DFT results

At the r2SCAN+rVV10 level, amorphous Zn<sub>0.78</sub>Si<sub>0.22</sub>O<sub>1.22</sub> (remark: a learned potential made the glass) shows a harmonic specific heat at 500 K of 0.634 J g⁻¹ K⁻¹ and a harmonic specific heat at 600 K of 0.657 J g⁻¹ K⁻¹. At the DFT (r2SCAN) level, amorphous Fe<sub>0.65</sub>Cr<sub>0.09</sub>B<sub>0.26</sub> (remark: a learned potential made the glass) shows a harmonic specific heat at 100 K of 0.232 J g⁻¹ K⁻¹, a harmonic specific heat at 150 K of 0.338 J g⁻¹ K⁻¹, a harmonic specific heat at 200 K of 0.405 J g⁻¹ K⁻¹, a harmonic specific heat at 250 K of 0.449 J g⁻¹ K⁻¹, a harmonic specific heat at 300 K of 0.478 J g⁻¹ K⁻¹ and a harmonic specific heat at 400 K of 0.513 J g⁻¹ K⁻¹. According to r2SCAN+rVV10, amorphous Ta<sub>0.74</sub>Si<sub>0.18</sub>Ge<sub>0.08</sub>O<sub>2.37</sub> (remark: a learned potential made the glass) has a harmonic specific heat at 100 K of 0.138 J g⁻¹ K⁻¹, a harmonic specific heat at 150 K of 0.204 J g⁻¹ K⁻¹, a harmonic specific heat at 200 K of 0.255 J g⁻¹ K⁻¹, a harmonic specific heat at 250 K of 0.295 J g⁻¹ K⁻¹, a harmonic specific heat at 300 K of 0.326 J g⁻¹ K⁻¹ and a harmonic specific heat at 400 K of 0.369 J g⁻¹ K⁻¹. According to r2SCAN+rVV10, amorphous Si<sub>0.47</sub>Al<sub>0.25</sub>Zn<sub>0.16</sub>La<sub>0.12</sub>O<sub>1.655</sub> (remark: a learned potential made the glass) has a harmonic specific heat at 100 K of 0.233 J g⁻¹ K⁻¹, a harmonic specific heat at 150 K of 0.351 J g⁻¹ K⁻¹, a harmonic specific heat at 200 K of 0.448 J g⁻¹ K⁻¹, a harmonic specific heat at 250 K of 0.527 J g⁻¹ K⁻¹, a harmonic specific heat at 300 K of 0.591 J g⁻¹ K⁻¹ and a harmonic specific heat at 400 K of 0.684 J g⁻¹ K⁻¹. At the r2SCAN+rVV10 level, amorphous Si44Ca40Al16 oxide (remark: a learned potential made the glass) shows a harmonic specific heat at 500 K of 0.919 J g⁻¹ K⁻¹ and a harmonic specific heat at 600 K of 0.966 J g⁻¹ K⁻¹. At the r2SCAN+rVV10 level, amorphous Al–N (50 at.% Al and 50 at.% N) (remark: a learned potential made the glass) shows a harmonic specific heat at 100 K of 0.175 J g⁻¹ K⁻¹, a harmonic specific heat at 150 K of 0.347 J g⁻¹ K⁻¹, a harmonic specific heat at 200 K of 0.510 J g⁻¹ K⁻¹, a harmonic specific heat at 250 K of 0.647 J g⁻¹ K⁻¹, a harmonic specific heat at 300 K of 0.757 J g⁻¹ K⁻¹ and a harmonic specific heat at 400 K of 0.909 J g⁻¹ K⁻¹. According to DFT (r2SCAN), amorphous Ca60Al20Ga20 (remark: a learned potential made the glass) has a harmonic specific heat at 500 K of 0.566 J g⁻¹ K⁻¹ and a harmonic specific heat at 600 K of 0.568 J g⁻¹ K⁻¹. At the DFT (r2SCAN) level, amorphous Fe<sub>0.62</sub>Co<sub>0.12</sub>Si<sub>0.1</sub>B<sub>0.16</sub> (remark: a learned potential made the glass) shows a harmonic specific heat at 500 K of 0.508 J g⁻¹ K⁻¹ and a harmonic specific heat at 600 K of 0.517 J g⁻¹ K⁻¹. According to r2SCAN+rVV10, amorphous Nb<sub>0.43</sub>Ta<sub>0.3</sub>Ti<sub>0.27</sub>O<sub>2.365</sub> (remark: a learned potential made the glass) has a harmonic specific heat at 100 K of 0.174 J g⁻¹ K⁻¹, a harmonic specific heat at 150 K of 0.263 J g⁻¹ K⁻¹, a harmonic specific heat at 200 K of 0.333 J g⁻¹ K⁻¹, a harmonic specific heat at 250 K of 0.386 J g⁻¹ K⁻¹, a harmonic specific heat at 300 K of 0.425 J g⁻¹ K⁻¹ and a harmonic specific heat at 400 K of 0.477 J g⁻¹ K⁻¹. According to r2SCAN+rVV10, amorphous Sb33As29S38 (remark: a learned potential made the glass) has a harmonic specific heat at 500 K of 0.329 J g⁻¹ K⁻¹ and a harmonic specific heat at 600 K of 0.331 J g⁻¹ K⁻¹. According to r2SCAN+rVV10, amorphous Si<sub>0.74</sub>Y<sub>0.15</sub>Ge<sub>0.11</sub>O<sub>1.925</sub> (remark: a learned potential made the glass) has a harmonic specific heat at 100 K of 0.243 J g⁻¹ K⁻¹, a harmonic specific heat at 150 K of 0.370 J g⁻¹ K⁻¹, a harmonic specific heat at 200 K of 0.474 J g⁻¹ K⁻¹, a harmonic specific heat at 250 K of 0.559 J g⁻¹ K⁻¹, a harmonic specific heat at 300 K of 0.630 J g⁻¹ K⁻¹ and a harmonic specific heat at 400 K of 0.736 J g⁻¹ K⁻¹. At the r2SCAN+rVV10 level, amorphous Si<sub>0.68</sub>B<sub>0.32</sub>O<sub>1.84</sub> (remark: a learned potential made the glass) shows a harmonic specific heat at 500 K of 1.03 J g⁻¹ K⁻¹ and a harmonic specific heat at 600 K of 1.11 J g⁻¹ K⁻¹. At the r2SCAN+rVV10 level, amorphous Hf<sub>0.52</sub>Ti<sub>0.48</sub>O<sub>2</sub> (remark: a learned potential made the glass) shows a harmonic specific heat at 500 K of 0.448 J g⁻¹ K⁻¹ and a harmonic specific heat at 600 K of 0.464 J g⁻¹ K⁻¹. At the DFT (r2SCAN) level, amorphous W<sub>0.74</sub>B<sub>0.26</sub> (remark: a learned potential made the glass) shows a harmonic specific heat at 100 K of 0.0975 J g⁻¹ K⁻¹, a harmonic specific heat at 150 K of 0.122 J g⁻¹ K⁻¹, a harmonic specific heat at 200 K of 0.137 J g⁻¹ K⁻¹, a harmonic specific heat at 250 K of 0.147 J g⁻¹ K⁻¹, a harmonic specific heat at 300 K of 0.155 J g⁻¹ K⁻¹ and a harmonic specific heat at 400 K of 0.164 J g⁻¹ K⁻¹. At the r2SCAN+rVV10 level, amorphous Hf<sub>0.49</sub>Ti<sub>0.23</sub>Zr<sub>0.16</sub>Sc<sub>0.12</sub>O<sub>1.94</sub> (remark: a learned potential made the glass) shows a harmonic specific heat at 100 K of 0.143 J g⁻¹ K⁻¹, a harmonic specific heat at 150 K of 0.222 J g⁻¹ K⁻¹, a harmonic specific heat at 200 K of 0.285 J g⁻¹ K⁻¹, a harmonic specific heat at 250 K of 0.332 J g⁻¹ K⁻¹, a harmonic specific heat at 300 K of 0.367 J g⁻¹ K⁻¹ and a harmonic specific heat at 400 K of 0.411 J g⁻¹ K⁻¹. At the r2SCAN+rVV10 level, amorphous In<sub>0.94</sub>Zn<sub>0.06</sub>O<sub>1.47</sub> (remark: a learned potential made the glass) shows a harmonic specific heat at 500 K of 0.417 J g⁻¹ K⁻¹ and a harmonic specific heat at 600 K of 0.428 J g⁻¹ K⁻¹. According to DFT (r2SCAN), amorphous Fe<sub>0.78</sub>Zr<sub>0.07</sub>B<sub>0.15</sub> (remark: a learned potential made the glass) has a harmonic specific heat at 500 K of 0.458 J g⁻¹ K⁻¹ and a harmonic specific heat at 600 K of 0.464 J g⁻¹ K⁻¹. According to r2SCAN+rVV10, amorphous C-H (19 at.% H, balance C, 2.206 g/cc) (remark: a learned potential made the glass) has a harmonic specific heat at 100 K of 0.154 J g⁻¹ K⁻¹, a harmonic specific heat at 150 K of 0.309 J g⁻¹ K⁻¹, a harmonic specific heat at 200 K of 0.481 J g⁻¹ K⁻¹, a harmonic specific heat at 250 K of 0.658 J g⁻¹ K⁻¹, a harmonic specific heat at 300 K of 0.830 J g⁻¹ K⁻¹ and a harmonic specific heat at 400 K of 1.14 J g⁻¹ K⁻¹. At the r2SCAN+rVV10 level, amorphous B37H32N31 at 2.618 g/cm³ (remark: a learned potential made the glass; the glass is under strong stress) shows a harmonic specific heat at 100 K of 0.117 J g⁻¹ K⁻¹, a harmonic specific heat at 150 K of 0.283 J g⁻¹ K⁻¹, a harmonic specific heat at 200 K of 0.483 J g⁻¹ K⁻¹, a harmonic specific heat at 250 K of 0.696 J g⁻¹ K⁻¹, a harmonic specific heat at 300 K of 0.907 J g⁻¹ K⁻¹ and a harmonic specific heat at 400 K of 1.28 J g⁻¹ K⁻¹. At the r2SCAN+rVV10 level, amorphous Ge35As33Te32 (remark: a learned potential made the glass) shows a harmonic specific heat at 500 K of 0.270 J g⁻¹ K⁻¹ and a harmonic specific heat at 600 K of 0.271 J g⁻¹ K⁻¹. At the r2SCAN+rVV10 level, amorphous Ta<sub>0.62</sub>Hf<sub>0.17</sub>Ge<sub>0.11</sub>Si<sub>0.1</sub>O<sub>2.31</sub> (remark: a learned potential made the glass) shows a harmonic specific heat at 500 K of 0.377 J g⁻¹ K⁻¹ and a harmonic specific heat at 600 K of 0.392 J g⁻¹ K⁻¹. At the r2SCAN+rVV10 level, amorphous Ge<sub>0.12</sub>Si<sub>0.3</sub>Te<sub>0.58</sub> (remark: a learned potential made the glass) shows a harmonic specific heat at 100 K of 0.179 J g⁻¹ K⁻¹, a harmonic specific heat at 150 K of 0.213 J g⁻¹ K⁻¹, a harmonic specific heat at 200 K of 0.233 J g⁻¹ K⁻¹, a harmonic specific heat at 250 K of 0.245 J g⁻¹ K⁻¹, a harmonic specific heat at 300 K of 0.253 J g⁻¹ K⁻¹ and a harmonic specific heat at 400 K of 0.261 J g⁻¹ K⁻¹. According to r2SCAN+rVV10, amorphous Zr<sub>0.48</sub>Ta<sub>0.25</sub>Si<sub>0.16</sub>Y<sub>0.11</sub>O<sub>2.07</sub> (remark: a learned potential made the glass) has a harmonic specific heat at 500 K of 0.489 J g⁻¹ K⁻¹ and a harmonic specific heat at 600 K of 0.508 J g⁻¹ K⁻¹. At the DFT (r2SCAN) level, amorphous Co<sub>0.89</sub>B<sub>0.11</sub> (remark: a learned potential made the glass; some cells are partly ordered) shows a harmonic specific heat at 500 K of 0.444 J g⁻¹ K⁻¹ and a harmonic specific heat at 600 K of 0.450 J g⁻¹ K⁻¹.